Computed values

A Br atom (bonded to Ti, and to Ti of the surface; Br-Ti 2.52 Å, Br-surface Ti 2.58 Å; one of 2 alike) of intact adsorbed TiBr4 on bare, unpassivated (001) surface of the C54 polymorph of TiSi₂ (at a coverage of 0.64/nm²) was studied in RPBE ΔSCF on r2SCAN+rVV10 geometries (remark: not checked against measurements; the thin slab distorts; the surface is metastable, as it has a lower form; partly dissociated, with a bond stretched by over 18%), where its ΔBE(Br 3d5/2) vs. Br bonded to Ti in TiBr₄(g) (adsorbate-free surface work function Φ added) equals -2.81 eV.